DFT (r2SCAN) run on Mg-Rh-Bi compound Mg₈RhBi₂ [C2/m] finished: C11 = 50.9 GPa, C12 = 33.8 GPa, C13 = 37.1 GPa, C22 = 61.5 GPa, C23 = 32.5 GPa, C33 = 69.6 GPa
r2SCAN+rVV10 run on Y₆SiTe₅ [C2/m] finished: C11 = 109 GPa, C12 = 36.2 GPa, C13 = 48.6 GPa, C22 = 108 GPa, C23 = 49.1 GPa, C33 = 95.4 GPa
DFT (r2SCAN) run on In-Ga-Al compound InGa₅Al [P4/mmm] finished: C11 = 75.9 GPa, C12 = 34.4 GPa, C13 = 46.7 GPa, C33 = 69.2 GPa, C44 = 7.3 GPa, C66 = 8.3 GPa
DFT (r2SCAN) run on arsenopyrite-type RuSbTe finished: C46 = -22.1 GPa
r2SCAN+rVV10 run on CaBi2O4 [C2/m] finished: C11 = 92.1 GPa, C12 = 26.0 GPa, C13 = 24.6 GPa, C22 = 148 GPa, C23 = 54.3 GPa, C33 = 93.9 GPa
DFT (r2SCAN) run on CuCr₄SnSe₈ (copper chromium tin selenide) [F4̄3m] finished: C11 = 95.4 GPa, C12 = 56.3 GPa, C44 = 30.2 GPa
DFT (r2SCAN) run on InMo₃Se₃ (indium molybdenum selenide) [P6₃/m] finished: C11 = 39.8 GPa, C12 = 20.9 GPa, C13 = 20.9 GPa, C33 = 242 GPa, C44 = 17.6 GPa
DFT (r2SCAN) run on Pd-Ag-Sn compound PdAg₂Sn₄ [C2/m] finished: C11 = 122 GPa, C12 = 53.2 GPa, C13 = 51.2 GPa, C22 = 108 GPa, C23 = 68.1 GPa, C33 = 107 GPa
DFT (r2SCAN) run on YSi [Cmcm] finished: C11 = 158 GPa, C12 = 54.8 GPa, C13 = 61.9 GPa, C22 = 146 GPa, C23 = 46.4 GPa, C33 = 177 GPa
DFT (r2SCAN) run on EuAu2Al2 [P4/nmm] finished: C11 = 139 GPa, C12 = 45.2 GPa, C13 = 77.6 GPa, C33 = 125 GPa, C44 = 36.4 GPa, C66 = 24.6 GPa
DFT (r2SCAN) run on Sc₅TaN₆ (scandium tantalum nitride) [C2/m] finished: C11 = 478 GPa, C12 = 113 GPa, C13 = 114 GPa, C22 = 480 GPa, C23 = 114 GPa, C33 = 477 GPa
DFT (r2SCAN) run on Sr-Zn-Sn compound SrZnSn₂ [P2₁/m] finished: C11 = 58.2 GPa, C12 = 36.6 GPa, C13 = 23.0 GPa, C22 = 75.4 GPa, C23 = 36.4 GPa, C33 = 101 GPa
DFT (r2SCAN) run on Mg-Zr-Pt compound Mg₃ZrPt₂ [Pmc2₁] finished: C11 = 127 GPa, C12 = 86.4 GPa, C13 = 92.9 GPa, C22 = 151 GPa, C23 = 67.7 GPa, C33 = 123 GPa
DFT (r2SCAN) run on Ti-Pd-Pt compound TiPd₃Pt₄ [I4/mmm] finished: C11 = 288 GPa, C12 = 214 GPa, C13 = 185 GPa, C33 = 297 GPa, C44 = 96.6 GPa, C66 = 121 GPa
DFT (r2SCAN) run on Mg-Ga compound Mg₇Ga₃ [C2/m] finished: C46 = -0.4 GPa
DFT (r2SCAN) run on Li₂CdSiO₄ [Pmn2₁] finished: C11 = 201 GPa, C12 = 81.0 GPa, C13 = 79.4 GPa, C22 = 112 GPa, C23 = 37.2 GPa, C33 = 160 GPa
DFT (r2SCAN) run on Zn-Al compound Zn₂Al₇ [P3̄1m] finished: C11 = 140 GPa, C12 = 70.1 GPa, C13 = 62.8 GPa, C33 = 152 GPa, C44 = 33.1 GPa, C15 = 2.9 GPa
DFT (r2SCAN) run on Ba2Mg3H10 [C2/m] finished: C11 = 84.4 GPa, C12 = 17.1 GPa, C13 = 29.0 GPa, C22 = 87.8 GPa, C23 = 30.1 GPa, C33 = 52.9 GPa
r2SCAN+rVV10 run on KHCO₃ [P2₁/c] finished: C44 = 10.0 GPa, C55 = 24.5 GPa, C66 = 12.6 GPa, C15 = -9.2 GPa, C25 = -7.7 GPa, C35 = -23.2 GPa
DFT (r2SCAN) run on CeCoSi [P4/nmm] finished: C11 = 155 GPa, C12 = 24.8 GPa, C13 = 50.1 GPa, C33 = 97.5 GPa, C44 = 29.6 GPa, C66 = 66.7 GPa
r2SCAN+rVV10 run on CsYbS₂ (cesium ytterbium sulfide) [P6₃/mmc] finished: C11 = 78.9 GPa, C12 = 25.9 GPa, C13 = 27.2 GPa, C33 = 90.8 GPa, C44 = 24.7 GPa
DFT (r2SCAN) run on Cu3GeSe4 [I-42m] finished: C11 = 92.5 GPa, C12 = 61.1 GPa, C13 = 61.6 GPa, C33 = 94.2 GPa, C44 = 37.5 GPa, C66 = 36.0 GPa
r2SCAN+rVV10 run on C₃₂H₂₆N₂O₂S₄ [P1̄] finished: C11 = 23.4 GPa, C12 = 9.1 GPa, C13 = 7.8 GPa, C22 = 15.5 GPa, C23 = 8.6 GPa, C33 = 18.4 GPa
r2SCAN+rVV10 run on NiBSe₃ [C2/m] finished: C46 = -2.4 GPa